formula & space group & case & method & remark & result \\
\hline
Ru & P6$_{3}$/mmc & ordered alloy formed by replacing 1 out of every 16 Ru atoms with Pd, charge-neutral Ru$_{15}$Pd cell with P$\bar{6}$m2 symmetry, under [0001] uniaxial tensile stress, remaining stresses zero & DFT (PBEsol) & not checked against measurements; earlier instabilities weren't tested; the pure host has one before its peak & theoretical tensile strength, taken at the first true-stress peak 38.8 GPa; engineering strain corresponding to the ideal tensile strength 11.2 %; change in ideal tensile strength relative to the pure host -18.6 % \\
Mo2C & Pbcn & ζ-Fe2N-type structure, axes a < c < b, in tension along [010], other stresses relaxed & r2SCAN meta-GGA & this method missed its lab check; the functionals may not fail in the same way; in r2SCAN an instability sets in before the peak & theoretical tensile strength, taken at the first true-stress peak 35.5 GPa; σ$_{ideal}$/E 0.092 \\
indium phosphide InP & F$\bar{4}$3m & ordered alloy formed by replacing 1 out of every 8 In atoms with Si, charge-neutral In$_{7}$SiP$_{8}$ cell with F$\bar{4}$3m symmetry, under [111] uniaxial tensile stress, remaining stresses zero & HSE06 on r2SCAN geometries & not checked against measurements; earlier instabilities weren't tested & ideal tensile strength estimated at the r2SCAN peak strain 11.5 GPa \\
tetragonal magnesium fluoride MgF$_{2}$ & P4$_{2}$/mnm & rutile-type structure, uniaxial tension along [100], other stresses relaxed & HSE06 on r2SCAN geometries & the same calculation in r2SCAN missed its lab check & ideal tensile strength estimated at the r2SCAN peak strain 15.5 GPa \\
tetragonal NbAl$_{3}$ intermetallic & I4/mmm & D022 structure, [100] tensile loading, all other stress components relaxed to zero & DFT (PBEsol) & the same calculation in r2SCAN missed its lab check; in r2SCAN an instability sets in before the peak & theoretical tensile strength, taken at the first true-stress peak 21.8 GPa \\
cubic Co & Fm$\bar{3}$m & under uniaxial tension along [110], all other stress components relaxed & DFT (PBEsol) & this method missed its lab check; in PBEsol an instability sets in before the peak & theoretical tensile strength, taken at the first true-stress peak 13.9 GPa; σ$_{ideal}$/E 0.042 \\
the (103)[010] symmetric tilt grain boundary in C11b MoSi2 & - & pulled along its normal at 0 K with the lateral lattice held, 36-site bicrystal 3.2 Å across at its narrowest with boundaries 12 Å apart, 450 eV cutoff & RPBE & not checked against measurements; usually a few % past an instability & theoretical tensile strength from the maximum of the normal stress–strain curve 30.6 GPa \\
AlN & F-43m & in tension along [100], other stresses relaxed & HSE06 on r2SCAN geometries & the same calculation in r2SCAN missed its lab check; in r2SCAN an instability sets in before the peak & ideal tensile strength estimated at the r2SCAN peak strain 100.3 GPa \\